DFT (PBEsol) gives the neutral point defect V_{Au} in La2Au2Al (P4/mbm) (30-atom supercell) a density of states within about 0.4 eV of the Fermi level of 0.766 states/eV per atom.
DFT (r2SCAN) gives Zr10In3Bi3 (P-62m) a density of states within about 0.4 eV of the Fermi level of 0.636 states/eV per atom.
DFT (r2SCAN) gives the point defect Ti_{Sn} in IrSn2 (Fm-3m) (1/16 substitution) a density of states within about 0.4 eV of the Fermi level of 0.411 states/eV per atom.
r2SCAN+SOC gives the point defect Ce_{Mo} in Mo3Ir (Pm-3n) (1/24 substitution) a density of states within about 0.4 eV of the Fermi level of 1.010 states/eV per atom.
WC gives BaCa2Mg (P4/mmm) a density of states within about 0.4 eV of the Fermi level of 1.165 states/eV per atom.
SCAN+rVV10 predicts that the point defect Ga_{Ge} in Sc3ZnAl3Ge2 (P31m) (1/6 substitution) has a density of states within about 0.4 eV of the Fermi level of 0.463 states/eV per atom.
vdW-DF-cx gives Ba3SrCa2Mg2 (Immm) a density of states within about 0.4 eV of the Fermi level of 1.098 states/eV per atom.
hybrid DFT (HSE06) gives Mg14YMn (P-6m2) a density of states within about 0.4 eV of the Fermi level of 0.407 states/eV per atom, a spin polarisation near the Fermi level of -3.95 % and a largest spin moment on one atom of 4.648 μB.
r2SCAN+SOC gives the neutral point defect V_{Sn} (site 4 of 4) in Sn4GeSi7 (Cm) (36-atom supercell) a density of states within about 0.4 eV of the Fermi level of 0.100 states/eV per atom.
SG4 predicts that the point defect Au_{Ir} in Cu3Au-type VIr3 (1/24 substitution) has a density of states within about 0.4 eV of the Fermi level of 0.741 states/eV per atom.
r2SCAN+SOC predicts that the neutral point defect B_{i} in Zr2InC (R-3m) (52-atom supercell) has a density of states within about 0.4 eV of the Fermi level of 0.311 states/eV per atom.
r2SCAN+rVV10 predicts that W2TiSiC4 (P3m1) (remark: doubtful: the average over energy may be far from the value at the Fermi level itself, and can even change the other way) has a density of states within about 0.4 eV of the Fermi level of 0.401 states/eV per atom.